Simulation summary

formula; system; method; remark; reaction energy from the separated reactants to the separated products [eV]
clean Co(0001) surface; "reaction [C2H5O]* + Hf(NMe2)4 → NMe2* + [C2H5O]Hf(NMe2)3 (Hf(NMe2)4 = tetrakis(dimethylamido)hafnium) at a full inhibitor layer of ethanol (bound by EtOH → C2H5O* + ½ H2; 5.4 per nm²), less one molecule per cell,, 1.47 nm² surface unit cell"; rev-vdW-DF2//r2SCAN+rVV10; "not checked against measurements; the reference layer relaxed to a lower form"; -0.17